YAu2O4 (C2/c) / r2SCAN meta-GGA / electron effective mass in a direction tilted 6 degrees from the perpendicular to the ab plane 2.5 m_e / effective electron mass at 6° to the a direction 3.8 m_e / b-axis electron effective mass 4.3 m_e
ScGaAl₆ (Cmmm) / r2SCAN meta-GGA / theoretical energy gap 0.0 eV
K4Mg3MnF12 (Im-3m) / r²SCAN+U / me* (DOS) 0.34 m_e / effective density of states in the conduction band at 300 K 4.9e+18 per cm³ / gap to the next-higher conduction band in the same spin channel 2.94 eV / E_CBM(opposite spin) − E_CBM 0.27 eV / effective mass (holes) 48 m_e / hole density-of-states effective mass 25 m_e
CeHTe (P-6m2) / r2SCAN meta-GGA / cell volume per atom 22 Å³ per atom
SrPdZn₂Al (Imm2) / r2SCAN meta-GGA / PDOS(EF) of strontium 4d orbitals per eV per atom of Sr 0.70 / PDOS(EF) of palladium 4d orbitals per eV per atom of Pd 0.18 / PDOS(EF) of zinc 3d orbitals per eV per atom of Zn 0.010 / PDOS(EF) of aluminum 3p orbitals per eV per atom of Al 0.69
C6H16N2O6 (P21) / r²SCAN+rVV10 / 2p-projected electron count per N site in the occupied bands 3.8 / occupied N 2p band centre relative to the VBM -6.97 eV
MoPt2Zn (P4/mmm) / r2SCAN meta-GGA / optical dielectric constant (real part, 633 nm) -2.5 / ε2 at 633 nm 23
ScHf3N (Pmn21) / r2SCAN meta-GGA / free-carrier plasma frequency 1.92 eV / Fermi-surface rms average of vF 1.93 ×10⁵ m/s / ρ·λ 28.0 ×10⁻¹⁶ Ω m² / min. plasma freq. 1.50 eV / largest principal value of ωp 2.27 eV / best-axis ρλ 20.5 ×10⁻¹⁶ Ω m²
SrPdGaAl (R3m) / r2SCAN meta-GGA / magnetic moment per atom 0.2 μB/atom
CsK₃Au₂H₆ (P-3m1) / r2SCAN meta-GGA / theoretical energy gap 1.7 eV
Si₃Cl₈ (perchlorotrisilane) (F-43c) / r²SCAN+rVV10 / B0 9 GPa
Y₂Pd₆B (R-3m) / r2SCAN meta-GGA / shortest Pd–B bond length 2.14 Å / shortest Y–Pd bond length 2.90 Å
Bi₂MnInO₆ (P1) / r²SCAN+U / onset of opposite-spin states below the top of the valence band 0.62 eV / energy separation between the spin-up and spin-down conduction band minima 1.18 eV
Ca₄PdGa₃ (Pmm2) / r2SCAN meta-GGA / PDOS(EF) of calcium 3d orbitals per eV per atom of Ca 0.33 / PDOS(EF) of palladium 4d orbitals per eV per atom of Pd 0.15 / PDOS(EF) of gallium 4s orbitals per eV per atom of Ga 0.028 / PDOS(EF) of gallium 4p orbitals per eV per atom of Ga 0.66
Cr₂Pd₉Au (P4/mmm) / r2SCAN meta-GGA / largest local spin moment inside an integration sphere 3.33 μ_B
Y₆Cu₅Al (Cmmm) / r2SCAN meta-GGA / shear modulus of elasticity 33.4 GPa / Young's modulus 86.8 GPa / Poisson coefficient 0.30 / density ρ 5.70 g/cc / hydrostatic bulk modulus 71.9 GPa / universal elastic anisotropy (AU) 0.11